transition-state theory with Eckart tunneling on ωB97M-V//ωB97X-D3(BJ) run on GeH₃ + OH abstraction channel of the gas-phase O + GeH₄ reaction finished: log10 of the reaction probability per collision (100 °C, high-pressure limit) = -1.4, log10 of the reaction probability per collision (200 °C, high-pressure limit) = -1.4, log10 of the reaction probability per collision (300 °C, high-pressure limit) = -1.3, log10 of the reaction probability per collision (400 °C, high-pressure limit) = -1.3
transition-state theory with Eckart tunneling on ωB97M-V//ωB97X-D3(BJ) run on vapor-phase exchange reaction of Ta(CH₃)₃Cl₂ with SiH₃N(CH₃)₂ yielding Ta(N(CH₃)₂)(CH₃)₂Cl₂ and SiH₃CH₃ (remark: not checked against measurements) finished: log10 of the reaction probability per collision (100 °C, high-pressure limit) = -20.5, log10 of the reaction probability per collision (200 °C, high-pressure limit) = -17.9, log10 of the reaction probability per collision (300 °C, high-pressure limit) = -16.1, log10 of the reaction probability per collision (400 °C, high-pressure limit) = -14.8
transition-state theory with Eckart tunneling on ωB97M-V//ωB97X-D3(BJ) run on reaction of SiH₃N(CH₃)₂ with H₂O₂ to form SiH₃OOH and HN(CH₃)₂ in the gas phase (remark: this method missed its lab check on rates) finished: log10 of the reaction probability per collision (100 °C, high-pressure limit) = -11.2, log10 of the reaction probability per collision (200 °C, high-pressure limit) = -10.0, log10 of the reaction probability per collision (300 °C, high-pressure limit) = -9.1, log10 of the reaction probability per collision (400 °C, high-pressure limit) = -8.5
transition-state theory with Eckart tunneling on ωB97M-V//ωB97X-D3(BJ) run on gas-phase ligand exchange Ni(acac)2 + AlH(CH3)2 → NiH(acac) + Al(acac)(CH3)2, acac: acetylacetonate (remark: not checked against measurements; in ωB97M-V at 300 °C it's limited by collisions, so only an upper bound; a ground state's spin is unsure; overstated, as the saddle lies below the reactants; a second search found a slower path, over a saddle) finished: log10 of the reaction probability per collision (100 °C, high-pressure limit) = 0.0, log10 of the reaction probability per collision (200 °C, high-pressure limit) = 0.0, log10 of the reaction probability per collision (300 °C, high-pressure limit) = 0.0, log10 of the reaction probability per collision (400 °C, high-pressure limit) = 0.0
transition-state theory with Eckart tunneling on ωB97M-V//ωB97X-D3(BJ) run on the gas-phase ligand exchange GeCl2(CH3)2 + Al(CH3)3 → GeCl(CH3)3 + Al(CH3)2Cl (remark: not checked against measurements) finished: log10 of the reaction probability per collision (100 °C, high-pressure limit) = -15.0, log10 of the reaction probability per collision (200 °C, high-pressure limit) = -13.2, log10 of the reaction probability per collision (300 °C, high-pressure limit) = -11.9, log10 of the reaction probability per collision (400 °C, high-pressure limit) = -11.0
transition-state theory with Eckart tunneling on ωB97M-V//ωB97X-D3(BJ) run on the gas-phase abstraction NbH3Cp2 + CH3 → NbH2Cp2 + CH4 (remark: not checked against measurements) finished: log10 of the reaction probability per collision (100 °C, high-pressure limit) = -4.4, log10 of the reaction probability per collision (200 °C, high-pressure limit) = -4.2, log10 of the reaction probability per collision (300 °C, high-pressure limit) = -4.1, log10 of the reaction probability per collision (400 °C, high-pressure limit) = -3.9
transition-state theory with Eckart tunneling on ωB97M-V//ωB97X-D3(BJ) run on gas-phase insertion pathway from SiCl₄ + SiHCl to SiHCl₂SiCl₃ (remark: this method missed its lab check on rates; may be far slower at low pressure) finished: log10 of the reaction probability per collision (100 °C, high-pressure limit) = -7.6, log10 of the reaction probability per collision (200 °C, high-pressure limit) = -7.0, log10 of the reaction probability per collision (300 °C, high-pressure limit) = -6.6, log10 of the reaction probability per collision (400 °C, high-pressure limit) = -6.3
transition-state theory with Eckart tunneling on ωB97M-V//ωB97X-D3(BJ) run on gas-phase protolysis TaH2(NH2)Cp2 + NH3 → TaH(NH2)2Cp2 + H2 (remark: this method missed its lab check on rates) finished: log10 of the reaction probability per collision (100 °C, high-pressure limit) = -21.6, log10 of the reaction probability per collision (200 °C, high-pressure limit) = -17.9, log10 of the reaction probability per collision (300 °C, high-pressure limit) = -15.5, log10 of the reaction probability per collision (400 °C, high-pressure limit) = -13.7
transition-state theory with Eckart tunneling on ωB97M-V//ωB97X-D3(BJ) run on vapor-phase ligand metathesis of InCl₃ with SiH₂I₂ giving InCl₂I and SiH₂ClI (remark: not checked against measurements) finished: log10 of the reaction probability per collision (100 °C, high-pressure limit) = -8.9, log10 of the reaction probability per collision (200 °C, high-pressure limit) = -8.2, log10 of the reaction probability per collision (300 °C, high-pressure limit) = -7.7, log10 of the reaction probability per collision (400 °C, high-pressure limit) = -7.4
transition-state theory with Eckart tunneling on ωB97M-V//ωB97X-D3(BJ) run on reaction of Nb(CH₃)₃Cl₂ with HCOOH to form Nb(HCOO)(CH₃)₂Cl₂ and CH₄ in the gas phase (remark: this method missed its lab check on rates) finished: log10 of the reaction probability per collision (100 °C, high-pressure limit) = -8.5, log10 of the reaction probability per collision (200 °C, high-pressure limit) = -8.1, log10 of the reaction probability per collision (300 °C, high-pressure limit) = -7.7, log10 of the reaction probability per collision (400 °C, high-pressure limit) = -7.4
transition-state theory with Eckart tunneling on ωB97M-V//ωB97X-D3(BJ) run on the gas-phase protolysis Ta(N(CH3)2)5 + N2H4 → Ta(N(CH3)2)4(NH2NH) + HN(CH3)2 (remark: this method missed its lab check on rates) finished: log10 of the reaction probability per collision (100 °C, high-pressure limit) = -9.0, log10 of the reaction probability per collision (200 °C, high-pressure limit) = -8.5, log10 of the reaction probability per collision (300 °C, high-pressure limit) = -8.1, log10 of the reaction probability per collision (400 °C, high-pressure limit) = -7.8
transition-state theory with Eckart tunneling on ωB97M-V//ωB97X-D3(BJ) run on the gas-phase ligand exchange MoHCp(CO)3 + Al(CH3)3 → Mo(CH3)Cp(CO)3 + AlH(CH3)2 (remark: not checked against measurements) finished: log10 of the reaction probability per collision (100 °C, high-pressure limit) = -30.5, log10 of the reaction probability per collision (200 °C, high-pressure limit) = -25.4, log10 of the reaction probability per collision (300 °C, high-pressure limit) = -22.0, log10 of the reaction probability per collision (400 °C, high-pressure limit) = -19.6